First-principles data

ωB97M-V/SMD//B3LYP-D4 run on Ge-H bond oxidation by H2O2 with NH3 in aqueous solution, Ge(GeH3)3-H cluster model of germanium, 3 additional explicit water molecules, 1 M preassociated etchant, single-step oxidation (remark: this method missed its lab check; probably too high, as this functional overestimates saddles with a long O-O bond) finished: relative Gibbs energy of the TS referenced to separated reactants (Ge-O forms, H-O forms, Ge-H breaks, O-O breaks, H transfers, 25 °C) = 146.7 kJ/mol
ωB97M-V/C-PCM//B3LYP-D4 run on aqueous hydrolysis of the silicon model compound SiH(SiH3)2-SiH3 at the Si-Si bond, 1 additional explicit water molecule(s), neat water, direct mechanism without adduct (remark: this method missed its lab check; a structure keeps a stray imaginary mode) finished: Gibbs energy of the transition state relative to the separated reactants (Si-O forming, Si-Si breaking and H transfer, 25 °C) = 166.1 kJ/mol
LC-ωPBE-D3(BJ)/SMD//B3LYP-D4 run on oxidation of the Ge–Ge bond in the Ge model cluster GeH(GeH3)2-GeH3 by aqueous H2O2, oxidation by a one-step mechanism, 1 mol dm⁻³ etchant, 3 explicit water molecules added (remark: this method missed its lab check) finished: free-energy barrier relative to infinitely separated reactants, 2 Ge-O bonds form, Ge-Ge breaks, O-O breaks, 25 °C = 200.0 kJ/mol
ωB97M-V/C-PCM//B3LYP-D4 run on aqueous Si(SiH3)3–Cl + H2O reaction (Si–Cl cleavage, cluster model of Si following a halogen etch), 1 additional explicit water molecule(s), neat water, direct mechanism without adduct (remark: this method missed its lab check; no saddle was found, so a constrained structure stands in for it) finished: free-energy barrier from the separated reactants for Si–O bond formation and Si–Cl bond cleavage with hydrogen transfer at 25 °C = 82.7 kJ/mol
ωB97M-V/SMD//B3LYP-D4 run on the aqueous oxidation of the Si-H bond of Si(SiH3)3-H (a cluster model of silicon) by peracetic acid, 3 further explicit waters, etchant at 1 mol/L, one-step oxidation (remark: this method missed its lab check) finished: relative Gibbs energy of the TS referenced to separated reactants (Si-O forms, H-O forms, Si-H breaks, O-O breaks, H transfers, 25 °C) = 143.7 kJ/mol
ωB97M-V/SMD//B3LYP-D4 run on aqueous-phase hydrolysis of the Sn-O linkage by H3O⁺ in the Sn(OH)3-OSn(OH)3 cluster representing SnO2, microsolvated by 2 additional H2O, c(etchant) = 1 mol/L, bond hydrolysis (remark: this method missed its lab check; in ωB97M-V/SMD it lies below a neighboring minimum, so is no barrier from that side; includes the metal's uptake of water; the metal may hold too few waters; forms with a further bridge, which can be much lower, were left out) finished: activation free energy ΔG‡ for breaking the Sn-O bond at 25 °C (referenced to infinitely separated reactants) = -39.5 kJ/mol
r2SCAN-D4/SMD//B3LYP-D4 run on aqueous hydrolytic cleavage of the Si–Si bond of SiH3–SiH3 by water, a molecular cluster model of silicon, no additional explicit H2O molecules, 1 mol/L etchant, direct route without an adduct (remark: this method missed its lab check) finished: Gibbs energy of the transition state relative to the separated reactants (Si-O forming, Si-Si breaking and H transfer, 25 °C) = 173.5 kJ/mol, Gibbs energy ΔG of the post-reactive complex relative to the reactants at infinite separation (25 °C) = -50.8 kJ/mol
PBE0-D3(BJ)/SMD//B3LYP-D4 run on the aqueous cleavage of the Sn-O bond of Sn(OH)-OSnOH (a cluster model of SnO) by water, 3 further explicit waters, in pure water, hydrolysis (remark: this method missed its lab check; no saddle was found, so a constrained structure stands in for it; includes the metal's uptake of water; the metal may hold too few waters; forms with a further bridge, which can be much lower, were left out) finished: activation free energy ΔG‡ for breaking the Sn-O bond at 25 °C (referenced to infinitely separated reactants) = -51.6 kJ/mol
PBE0-D3(BJ)/SMD//B3LYP-D4 run on aqueous-phase hydrolysis of the Ge-Si linkage by H3O⁺ in the GeH(SiH3)(OH)-SiH3 cluster representing SiGe, reactants plus 3 explicit H2O, etchant conc. 1 M, direct non-adduct route (remark: this method missed its lab check; a structure keeps a stray imaginary mode; probably too high, as the hydronium must stay beside the bond) finished: free-energy barrier from the separated reactants for Ge–O bond formation and Ge–Si bond cleavage with hydrogen transfer at 25 °C = 179.6 kJ/mol
PBE0-D3(BJ)/SMD//B3LYP-D4 run on aqueous hydrolysis by water of the Hf-O bond in the hafnium silicate cluster model HfF3-OSi(OH)3, 3 extra explicit H2O, pure water, hydrolysis reaction (remark: this method missed its lab check; includes the metal's uptake of water; the metal may hold too few waters; forms with a further bridge, which can be much lower, were left out) finished: activation free energy ΔG‡ for breaking the Hf-O bond at 25 °C (referenced to infinitely separated reactants) = -14.5 kJ/mol
ωB97M-V/C-PCM//B3LYP-D4 run on aqueous oxidation of the Ge-H bond of GeH(SiH3)2-H (a SiGe cluster model) by peracetic acid with HF, 3 additional explicit water molecules, 1 M preassociated etchant, single-step oxidation (remark: this method missed its lab check; probably too high, as this functional overestimates saddles with a long O-O bond) finished: free energy barrier from the separated reactants at 25 °C for forming Ge–O and H–O bonds and breaking Ge–H and O–O bonds with transfer of 2 H = 134.4 kJ/mol
ωB97M-V/C-PCM//B3LYP-D4 run on aqueous hydrolysis by water of the Y-O bond in the yttrium silicate cluster model Y(OH)2(H2O)-OSi(OH)3, 3 extra explicit H2O, pure water, hydrolysis reaction (remark: this method missed its lab check; includes the metal's uptake of water; the metal may hold too few waters; forms with a further bridge, which can be much lower, were left out) finished: activation free energy ΔG‡ for breaking the Y-O bond at 25 °C (referenced to infinitely separated reactants) = -47.2 kJ/mol